Simulation summary

optB88-vdW//rev-vdW-DF2 gives a TaCl5 adsorbate on Si-terminated TaSi2(10-12) bearing 13.8 H atoms nm⁻² (surface cell area 1.53 nm²) (remark: the same calculation in rev-vdW-DF2 missed its lab check on clean surfaces) an E_ads (negative if bound) of -1.11 eV.

r2SCAN+rVV10 with HSE06 band edges predicts that platinum substituting for magnesium (PtMg) in ordered Mg0.75Cd0.25Te [P-43m] (ordered alloy phase, chemical potential of platinum set to 0 eV and of magnesium to 0 eV, measured from their elemental values) (remark: the defect may not keep this charge in a larger cell; an unsure finite-size correction; not checked against measurements) has an energy of formation for net charge +3 with the electron chemical potential at the VBM of 3.18 eV.

r2SCAN meta-GGA predicts that W at the Cu/TaN coincidence phase boundary, (111) plane of Cu against the Ta-terminated (0001) plane of WC-type TaN (on the most open Cu position, 1 solute per 0.66 nm², 4:3 surface-cell ratio, 30° in-plane rotation, TaN under -0.6% and -0.6% strain) (remark: not checked against measurements; an idealized interface, with no sites tried inside the TaN) has an impurity segregation energy with respect to the substitutional position in bulk Cu (negative = attractive) of -1.12 eV.

G0W0@ωB97X-D3(BJ)//ωB97X-D3(BJ) predicts that gaseous Si(NH2)(NMe2)3 (name: aminotris(dimethylamino)silane) has a binding energy of the occupied level numbered 1 from the HOMO, degenerate sets counted once of 8.1 eV, a binding energy of the occupied level numbered 2 from the HOMO, degenerate sets counted once of 8.5 eV, a binding energy of the occupied level numbered 3 from the HOMO, degenerate sets counted once of 9.8 eV, a binding energy of the occupied level numbered 4 from the HOMO, degenerate sets counted once of 12.1 eV, a binding energy of the occupied level numbered 5 from the HOMO, degenerate sets counted once of 12.8 eV and a binding energy of the occupied level numbered 6 from the HOMO, degenerate sets counted once of 13.6 eV.

r2SCAN meta-GGA gives an In atom (neighbours O at 2.07, 2.11, 2.12 and 2.29 Å; H at 2.40 Å; nearest metal Zn at 2.90 Å; 1.94 Å from the defect) at an O vacancy with one H 3.5 Å away (charge 0; as H on metal; the missing O was bonded to 2 In, 1 Ga and 1 Zn; the metals nearest to the vacant site are Zn at 1.9 Å, In at 1.9 Å, Zn at 2.7 Å, In at 2.7 Å and In at 3.5 Å) in amorphous In-Ga-Zn oxide (In:Ga:Zn = 4:1:1) (remark: a learned potential made the glass; it may ionize in a larger cell; this form is never the stable one in HSE06) a s-projected atomic spin population (PAW sphere) of 0.049 electrons, a p component of the local spin magnetization in the PAW sphere of 0.041 electrons and a d component of the site-projected spin magnetisation (PAW sphere) of 0.011 electrons.

DFT-LDA gives monoclinic (P21/c) Hf0.5Zr0.5O2 with Zn on 3.12% of the cation sites and W on 3.12% of the cation sites (stress-free, one quasi-random Hf15Zr15ZnWO64 cell) (remark: not checked against measurements) a ΔE relative to the polar Pca2_1 phase of -40.6 meV per formula unit.

harmonic transition-state theory on r2SCAN+rVV10//rev-vdW-DF2 predicts that the reaction Rh(EtCp)(cod)* + O* → Rh(cyclo[CCH2CH2CHCHCH2CH2CH])(EtCp)* + OH* on Rh(211) precovered with 7.9 O per nm² (1.78 nm² cell, cod: 1,5-cyclooctadiene) (remark: the same calculation in rev-vdW-DF2 missed its lab check on clean surfaces' barriers; the layer rearranges into a higher form than its reference, and a lower one may exist; the barrier may be too high, as the path starts above the reactants' lowest state; the surface itself rearranges; the slab's lower magnetic state isn't used; may be too fast, as any rise to the separated fragments isn't counted) has a log₁₀(k_1/s⁻¹), forward step, per site with θ = 1 for each adsorbed reactant, T = 200 °C of -3.1, a log₁₀(k_1/s⁻¹), forward step, per site with θ = 1 for each adsorbed reactant, T = 300 °C of -0.3 and a log₁₀(k_1/s⁻¹), forward step, per site with θ = 1 for each adsorbed reactant, T = 400 °C of 1.6.

HSE06 hybrid DFT predicts that the oxygen-vacancy–fluorine complex near the interface of o-Hf0.5Zr0.5O2(100) grown on a-SiO2 (offset 1.8 Å from interface no. 1 toward the interior of the orthorhombic Hf0.5Zr0.5O2) (remark: one site in one model; not checked against measurements) has a binding energy (positive if bound) relative to interstitial F 3.5 Å into the orthorhombic Hf0.5Zr0.5O2 (Fermi level at the CBM of orthorhombic Hf0.5Zr0.5O2) of -0.13 eV.

r2SCAN meta-GGA predicts that the oxygen–vacancy complex (OC–VC) in cubic diamond (C) (ground-state structure at each charge state q) has a lowest eigenvalue of the elastic dipole tensor in charge state 0 (positive for lattice expansion) of -0.4 eV, a P_2 (q = 0), elastic dipole tensor eigenvalue with P_1 ≤ P_2 ≤ P_3 (positive for expansion) of -0.4 eV and an elastic dipole tensor, max. principal value (q = 0, > 0 for expansion) of 6.2 eV.

HSE06 ΔSCF on r2SCAN geometries predicts that the aluminum–silicon complex (AlB–SiB) in h-BN [P63/mmc] (at the measured lattice, charge +1, atom: Si with 4 N at 1.63 to 1.98 Å, part of the defect) (remark: such values missed their lab check; the frozen core may make Si's shifts 10 to 20% too large) has a Si 2p core-level binding energy shift relative to substitutional Si on the B site in charge state +1 of -0.37 eV.

r2SCAN meta-GGA gives a free-standing 3.09 nm thick (101) film of Os2Al3 [I4/mmm] (51 atomic layers, both faces Al-terminated and cut 0.59 Å above the next Al layer, 300 K, current along [010], by projection on atomic spheres) (remark: magnetic here, unlike the bulk, perhaps spuriously; functionals differ widely on its moments) a fraction of the ballistic conductance carried by layer 13 from the top (Os) of 4.1 %, a fraction of the ballistic conductance carried by layer 14 from the top (Os) of 4.3 %, a fraction of the ballistic conductance carried by layer 15 from the top (Al) of 0.4 %, a fraction of the ballistic conductance carried by layer 16 from the top (Al) of 0.2 %, a fraction of the ballistic conductance carried by layer 17 from the top (Al) of 0.4 % and a fraction of the ballistic conductance carried by layer 18 from the top (Os) of 4.4 %.

PBEsol ΔSCF on HSE06 geometries predicts that a Ga atom (bonded to 2 O at 1.83 to 1.92 Å and 2 As at 2.46 to 2.53 Å; bonded to the added O; 0.6 Å into the In0.5Ga0.5As from the interface) at a Ga dangling bond (backed by two As and one O) with added OH (charge 0; 0.2 Å into the amorphous Al2O3 from the interface) in a stack of cation-terminated In0.5Ga0.5As(001)/Al2O3 heterostructure (remark: atoms' shifts narrowly missed their lab check; one small model of the interface; the alloy is an ordered stand-in) has a Ga 2p core-level shift relative to the mean binding energy inside defect-free In0.5Ga0.5As of -0.03 eV, a Ga 2p initial-state shift with respect to the average binding energy in the interior of the In0.5Ga0.5As without the defect of -0.65 eV and a core-hole relaxation part of the Ga 2p chemical shift with respect to the mean line inside the defect-free In0.5Ga0.5As of 0.62 eV.

ωB97M-V//ωB97X-D3(BJ) predicts that the gas-phase oxidative addition Pt(acac)2 + CH4 → PtH(acac)2(CH3) (acac: acetylacetonate) (remark: this method missed its lab check on activation energies) has a ΔH_TS (298 K, singlet, step 2 of 2, vs. separated reactants) of 156.8 kJ/mol.

r2SCAN+rVV10 gives the etch step (*GeH)(*Si)2Si(OH) + HF(g) + HF(g) → (*GeH)(*Si)SiF(OH) + *SiH + HF(g) (HF breaking the Si-Si back bond, with a second HF as the proton's relay) on Si0.5Ge0.5(100), with OH on each dimer's Si and H on its Ge, on alternate sides of the row (at the Si that starts bonded to O at 1.66, Si at 2.35, Si at 2.36 and Ge at 2.47 Å, whose 2.35 Å bond breaks, 1.22 nm² cell) (remark: not checked against measurements; a better way to the gas may need less; one random arrangement of the alloy) an energy required to desorb the volatile reaction product of 0.56 eV.

CCSD(T)//ωB97X-D3(BJ) predicts that the reaction of InCl3 with HBr to form InBrCl2 and HCl in the gas phase (remark: the same calculation in ωB97M-V missed its lab check on activation energies; the saddle lies below the separated products; its basis overbinds saddles with such heavy atoms, so the barrier is probably too low) has a ΔH‡(298 K) relative to separated reactants on the singlet surface of -20.4 kJ/mol.

r2SCAN meta-GGA gives N at the bcc W Σ3(110) twist grain boundary (0.85 nm² per solute atom) (remark: only its sign was checked against measurements) a Rice-Wang embrittlement energy per solute atom, signed negative for embrittlers and positive for cohesion enhancers, solute at its lowest-energy site on either fracture surface of -1.78 eV and a solute-induced change in work of separation, with the solute at its most stable site on either fracture surface of -0.33 J m⁻².